First-principles data

1. amorphous SiO$_{2}$ with 4.1 OH/nm², reaction O-H* + Hf(MeCp)2Me(OMe) → O-Hf(MeCp)2Me* + MeOH (Hf(MeCp)2Me(OMe) = methoxo(methyl)bis(methylcyclopentadienyl)hafnium) at a full inhibitor layer of (dimethylamino)trimethylsilane (bound by SiMe3(NMe2) + H* → SiC3H9* + C2H7N; 2.8 per nm²), less one molecule per cell,, cell footprint 1.45 nm²: ωB97M-V//r²SCAN+rVV10 (remark: not checked against measurements; one patch of a glass that a learned potential made; the slab has a lower form) energy change of reaction from isolated reactants to adsorbed products -0.74 eV
2. monoclinic hafnium dioxide [P2$_{1}$/c, #14], complex of a C dopant on an O site and a C dopant on an O site, charge 0, on the O site with 4 Hf at 2.14 to 2.25 Å and the O site with 3 Hf at 2.04 to 2.14 Å, atom: C with 1 C at 1.39 Å and 3 Hf at 2.16 to 2.39 Å, part of the defect: r2SCAN C Bader charge q (ground state) -0.92 e
3. Ti(CH3)2Cp2 adsorbed on Si-terminated C54-TiSi2(111): rev-vdW-DF2 longest titanium-carbon bond length in the adsorbate 2.43 Å, d_C–C of the adsorbed species 1.42 Å
4. fluorinated monoclinic ZrO2(-111), with 18.0 F per nm², reaction Zr* + 4 F* + HCOOH(g) → Zr vacancy + ZrF3(HCOO)(g) + HF(g) at a top Zr atom (originally bonded to already come out onto the surface, 6.4 Å from its site, and has 6 F), in a rebuilt form of the surface, 1.33 nm² cell: RPBE//r²SCAN+rVV10 (remark: r2SCAN+rVV10 missed its lab check on which materials etch; the surface has many rebuilt forms, and lower ones may exist; the surface is metastable, as it has a lower form) overall reaction energy per removed atom 1.34 eV
5. elementary step Ta(CH$_{3}$)$_{3}$Cl$_{2}$* + * → Ta(CH$_{3}$)$_{3}$Cl* + Cl* on TaSi$_{2}$(10$\bar{1}$2) with Si termination: harmonic transition-state theory on rev-vdW-DF2 (remark: this method missed its lab check on barriers) log10(k$_{1}$/s⁻¹), forward step, T = 200 °C 10.6, log10(k$_{1}$/s⁻¹), forward step, T = 300 °C 11.0, log10(k$_{1}$/s⁻¹), forward step, T = 400 °C 11.3, lg(k$_{rev}$/s⁻¹) at 300 °C, site-normalised, unit coverages 7.4, log10 of the reactive sticking probability at 300 °C -0.5
6. BN [F-43m], S on N's site, charge +1: r2SCAN S–B distance to the 4 nearest B neighbors 1.79 Å, S–B bond-stretching force constant (4 nearest B neighbours) 16.6 eV/Å²
7. Hf$_{0.5}$Zr$_{0.5}$O$_{2}$ (polar orthorhombic Pca2₁) doped with Sc on 6.25% of the cation sublattice and charge-balanced by vacancies on 1.56% of O sites, fully relaxed (zero stress), one Hf$_{15}$Zr$_{15}$Sc$_{2}$O$_{63}$ SQS realization, single ferroelectric domain, Voigt axes 1 ∥ long lattice vector and 3 ∥ P counted from fluorite: PBEsol (remark: not checked against measurements) stiffness coefficient C11 365 GPa, stiffness coefficient C22 377 GPa, stiffness coefficient C33 376 GPa, stiffness coefficient C23 128 GPa, stiffness coefficient C13 115 GPa, stiffness coefficient C12 147 GPa
8. dissociation of gaseous WI$_{2}$⁺ into WI and I⁺: ωB97M-V//ωB97X-D3(BJ) (remark: not checked against measurements; includes a large, rough spin-orbit shift) dissociation energy D_0 5.60 eV